Computed values

AlPd₂ in Pnma, point defect Au_Pd (site 2 of 2), 1 in every 16 substituted
functional: PBEsol
substitution energy: 0.5 eV

Rh7Ga in Fm-3m, Si substituting for Ga, 1 in 4
functional: SOGGA11
substitution energy: -0.1 eV

As₃Ra in C2/m, point defect K_Ra, 1 in every 8 substituted
functional: MS0
remark: doubtful: it includes the strain energy of another functional's geometry
substitution energy: 1.4 eV

CaScZn₄ in F4̄3m, point defect Ag_Zn, 1 in every 16 substituted
functional: r²SCAN
substitution energy: 0.2 eV

IrO₆Sr₄ in R3̄c, point defect Te_Ir, 1 in every 4 substituted
functional: HSE06
remark: doubtful: it includes the strain energy of another functional's geometry
substitution energy: -1.4 eV

CaCu₂O₃ in Pmmn, point defect F_O (4-fold site), 1 in every 24 substituted
functional: r²SCAN
substitution energy: -0.8 eV

MoNbSe₈Ta₂ in P6̄m2, vanadium atom occupying a Nb lattice site, 1 in every 4 substituted
functional: rVV10
substitution energy: 0.5 eV

PdSiZr in Pnma, point defect Zn_Pd, 1 in every 8 substituted
functional: PBEsol
substitution energy: 1.5 eV

C₆Cr₂₃ in Fm3̄m, point defect Lu_Cr (3-fold site), 1 in every 23 substituted
functional: r²SCAN
substitution energy: 2.1 eV

Au2Ag3 in I4/mmm, Zn substituting for Ag (next to 4 Ag and 8 Au), 1 in 15
functional: PET-OMat-S (machine-learned potential)
substitution energy: -0.3 eV

NiSn₃Sr in I4mm, point defect K_Sr, 1 in every 5 substituted
functional: PBEsol
substitution energy: 1.3 eV

Ba₅O₁₅Ta₄ in P3̄m1, point defect Re_Ta (3-fold site), 1 in every 4 substituted
functional: HSE06
remark: doubtful: it includes the strain energy of another functional's geometry
substitution energy: 6.4 eV